| Compound | Case | Method | Remark | Result |
|---|---|---|---|---|
| surface reaction SiF_ads → F_ads + Si_ads on the mixed Co–Si termination of CoSi2(110) | - | RPBE//rev-vdW-DF2 | - | activation barrier from the adsorbed reactant 1.68 eV |
| H loss from SiH3N(CH3)2* to form SiH2N(CH3)2* and H* on the Si-terminated (111) facet of C54-type TiSi2 already bearing 5.9 I adatoms per nm² | 1.36 nm² surface supercell | rev-vdW-DF2 | this method missed its lab check on clean surfaces' barriers; an adsorbed state may be short-lived; the layer has a lower arrangement that the search missed; the saddle has no imaginary mode on a rigid slab; the surface itself rearranges | activation barrier from the adsorbed reactant 0.73 eV |
| the reaction Al(C2H5)3* → Al(C2H5)2* + C2H5* on Al/Co-terminated CoAl(110) precovered with 4.4 Cl per nm² | 0.91 nm² cell | rev-vdW-DF2 | this method missed its lab check on clean surfaces' barriers; the layer rearranges into a higher form than its reference, and a lower one may exist; an adsorbed state may be short-lived; it may split as it lands; the saddle has no imaginary mode on a rigid slab | activation barrier from the adsorbed reactant 0.21 eV |
| NiCl2* → NiCl* + Cl* on Ni/Si-terminated NiSi(111) with 5.2 preadsorbed CH3 per nm² | 1.16 nm² surface supercell | optB88-vdW//rev-vdW-DF2 | the same calculation in rev-vdW-DF2 missed its lab check on clean surfaces' barriers; the layer rearranges into a higher form than its reference, and a lower one may exist; it may split as it lands; the barrier may be too high, as the path starts above the reactants' lowest state | activation barrier from the adsorbed reactant 0.54 eV |
| H abstraction from CH3CH2I* forming CH3CHI* and H* on Rh(111) functionalized with 1.9 acac per nm² | 1.57 nm² cell, acac: acetylacetonate | RPBE//rev-vdW-DF2 | the reactant is unbound in this method, so this means little | activation barrier from the adsorbed reactant 1.07 eV |
| reaction Ru(CH2CHCH2)2(cod)* → Ru(CH2CHCH2)2* + cod* on Ru(0001) precovered with 7.5 CO per nm² | 1.59 nm² cell, cod: 1,5-cyclooctadiene | r²SCAN+rVV10//rev-vdW-DF2 | the same calculation in rev-vdW-DF2 missed its lab check on clean surfaces' barriers; only an estimate, as no saddle converged | activation barrier from the adsorbed reactant 2.41 eV; energy of the transition state relative to the gas-phase reactant 0.33 eV |
| the reaction SiCl2OCH3* → CH3O* + SiCl2* on Si-terminated ZrSi2(021) (axes c < a < b) | - | rev-vdW-DF2 | this method missed its lab check | activation barrier from the adsorbed reactant 0.92 eV |
| the reaction Al(C2H5)2(dmap)* → Al(C2H5)2* + dmap* on Al/Cu-terminated θ-CuAl2(101) | dmap: 1-dimethylamino-2-propoxide | rev-vdW-DF2 | this method missed its lab check | activation barrier from the adsorbed reactant 0.69 eV; energy of the transition state relative to the gas-phase reactant -0.91 eV |
| surface reaction MoF5_ads → MoF4_ads + F_ads on Mo(110) with 10.7 × 10¹⁴ cm⁻² of preadsorbed O | 1.12 nm² surface supercell | RPBE//rev-vdW-DF2 | the layer rearranges into a higher form than its reference, and a lower one may exist; an adsorbed state may be short-lived; it may split as it lands; the layer has a lower arrangement that the search missed; the barrier may be too high, as the path starts above the reactants' lowest state | activation barrier from the adsorbed reactant 1.22 eV |
| CH3NC(CH2)NCH2* dissociating to CH3NC(CH2)N* + CH2* on Al/Cu-terminated η2 CuAl(001) in the b < c < a axis convention | - | rev-vdW-DF2 | this method missed its lab check | activation barrier from the adsorbed reactant 1.52 eV |
| reaction TiCpCl3* → Ti(cyclo[CCHCHCHCH])Cl3* + H* on Al-terminated Al3Ti(110) precovered with 8.6 Cl per nm² | 1.4 nm² surface supercell | rev-vdW-DF2 | this method missed its lab check on clean surfaces' barriers; the surface itself rearranges; an adsorbed state may be short-lived; the layer rearranges into a higher form than its reference, and a lower one may exist; may include a further rebuilding of the surface; the layer is metastable | activation barrier from the adsorbed reactant 2.07 eV |
| CH3CH(CH3)NC(CH3)NC(CH3)CH3* → CH3CH(CH2)NC(CH3)NC(CH3)CH3* + H* on the Al-terminated NiAl(100) surface | - | rev-vdW-DF2 | this method missed its lab check | activation barrier from the adsorbed reactant 1.12 eV; energy of the transition state relative to the gas-phase reactant -2.44 eV |
| reaction Sc(N(CH3)2)2* → Sc(N(CH3)2)* + N(CH3)2* on Sc/Si-terminated ScSi(010) (axes c < a < b) | - | rev-vdW-DF2 | this method missed its lab check; the saddle has no imaginary mode on a rigid slab | activation barrier from the adsorbed reactant 1.14 eV |
| the reaction Ir(hfac)(CO)2* → Ir(hfac)(CO)* + CO* on Ir(111) precovered with 5.6 NH per nm² | 1.61 nm² cell, hfac: hexafluoroacetylacetonate | RPBE//rev-vdW-DF2 | the layer rearranges into a lower form than its reference; the layer has a lower arrangement that the search missed; the barrier may be too high, as the path starts above the reactants' lowest state; counts from the reactant's rearranged layer; the top may be too high, as its layer is in a higher form than the reactant's; the search may have missed a lower arrangement of the layer | activation barrier from the adsorbed reactant 0.77 eV |
| AlH2* → AlH* + H* step on Al-terminated D0₂₃-ZrAl3(110) | - | RPBE//rev-vdW-DF2 | - | activation barrier from the adsorbed reactant 0.27 eV |
| surface reaction CCHCHCHCHC_ads → CCHCHCCHC_ads + H_ads on tetragonal MoSi2(110) terminated by both Mo and Si atoms | - | rev-vdW-DF2 | this method missed its lab check; the barrier may be too low, as DFT didn't follow the whole path | activation barrier from the adsorbed reactant 0.97 eV |
| reaction SiH2Cl2* → SiH2Cl* + Cl* on Si-terminated NiSi2(111) precovered with 5.2 CH2CHCH2 per nm² | 1.15 nm² surface supercell | optB88-vdW//rev-vdW-DF2 | the same calculation in rev-vdW-DF2 missed its lab check on clean surfaces' barriers; the surface itself rearranges; the layer has a lower arrangement that the search missed; the layer rearranges into a higher form than its reference, and a lower one may exist; the search may have missed a lower arrangement of the layer; the barrier may be too low, as DFT didn't follow the whole path | activation barrier from the adsorbed reactant 1.70 eV; reverse activation barrier from the separately adsorbed products 2.05 eV |
| reaction MoOCl4* → MoCl4* + O* on Si-terminated Mo3Si(110) precovered with 3.0 N(CH3)2 per nm² | 1.35 nm² surface supercell | optB88-vdW//rev-vdW-DF2 | the same calculation in rev-vdW-DF2 missed its lab check on clean surfaces' barriers; the barrier may be too high, as the path starts above the reactants' lowest state; the saddle has no imaginary mode on a rigid slab; the layer rearranges into a higher form than its reference, and a lower one may exist | activation barrier from the adsorbed reactant 0.51 eV; energy of the transition state relative to the gas-phase reactant -2.78 eV; energy of the transition state less that on the clean surface, both relative to the gas 0.26 eV |
| the reaction Pt(MeCp)(CH2)(CH3)2* → Pt(MeCp)(CH3)2* + CH2* on Si-terminated PtSi(011) (axes b < a < c) | - | RPBE//rev-vdW-DF2 | - | activation barrier from the adsorbed reactant 0.65 eV |
| the reaction N2* → 2 N* on Si/Ti-terminated Ti5Si3(0001) | - | optB88-vdW//rev-vdW-DF2 | the same calculation in rev-vdW-DF2 missed its lab check; the program warned about an electronic state | activation barrier from the adsorbed reactant 0.65 eV; energy of the transition state relative to the gas-phase reactant -1.73 eV |
| CH2NH2(a) → CH2(a) + NH2(a) at the Si-terminated Mo5Si3(110) surface | - | RPBE//rev-vdW-DF2 | - | activation barrier from the adsorbed reactant 1.24 eV |
| the reaction Al(CH3)2F* → Al(CH3)2* + F* on Al/Ru-terminated RuAl(110) | - | RPBE//rev-vdW-DF2 | - | activation barrier from the adsorbed reactant 0.72 eV; energy of the transition state relative to the gas-phase reactant -0.09 eV |
| surface step Al(CH3)3(ads) → Al(CH3)2(ads) + CH3(ads) on Al/Ir-terminated IrAl(110) with a preadsorbed F coverage of 9.8 nm⁻² | 1.02 nm² surface supercell | RPBE//rev-vdW-DF2 | the surface itself rearranges; the layer rearranges into a higher form than its reference, and a lower one may exist; an adsorbed state may be short-lived; it may split as it lands; the layer has a lower arrangement that the search missed; the search may have missed a lower arrangement of the layer; may include a further rebuilding of the surface; an earlier saddle may be higher | activation barrier from the adsorbed reactant 0.15 eV |
| the reaction CH3Br* → CH3* + Br* on Mo/N-terminated β-Mo2N(001) | - | rev-vdW-DF2 | this method missed its lab check; a structure isn't fully relaxed | activation barrier from the adsorbed reactant 0.32 eV; energy of the transition state relative to the gas-phase reactant -0.54 eV |